Calculated properties

| Crystal | Symmetry | Case | Method | Bulk modulus B_0 [GPa] | experimental value |
|---|---|---|---|---|---|
| tetragonal LuTaN2O | P4mm, tetragonal | 10 GPa | HSE12s+SOC | 197 | - |
| hexagonal Gd3Pt2AuIn3 intermetallic | P-62m, hexagonal | using the La3Pt2AuIn3 cell parameters | r2SCAN meta-GGA | 67 | - |
| CuAu-ordered CuInS2 | P-4m2, tetragonal | - | DFT (PBEsol) | 76 | CuInS2 (chalcopyrite, I-42d): bulk modulus = 71.1 GPa |
| tetragonal Hf2MnIr2NiAl2 | P-4m2, tetragonal | - | PET-OMat-S (machine-learned potential) | 183 | - |
| Pd4Ag5 | Immm | - | DFT (PBEsol) | 153 | - |
| Al5PtPd2 | I4/mmm | on the lattice of Al5PtNi2 | r2SCAN meta-GGA | 234 | - |
| cubic indium silicide In2Si | Fm-3m, cubic | - | DFT (PBEsol) | 51 | - |
| Be2CuScTe4 | I-42m | on the lattice of Be2CuGaTe4 | r2SCAN meta-GGA | 71 | - |
| D022 ZrAl3 | I4/mmm | - | PET-OMat-S (machine-learned potential) | 100 | - |
| monoclinic F | P2_1/c, monoclinic | - | rev-vdW-DF2 | 6 | - |
| zinc-blende Si0.5Ge0.5 | F-43m, cubic | - | DFT (PBEsol) | 82 | - |
| orthorhombic Cu2SiTe3 | Imm2, orthorhombic | - | MACE-MPA-0 (machine-learned potential) | 49 | - |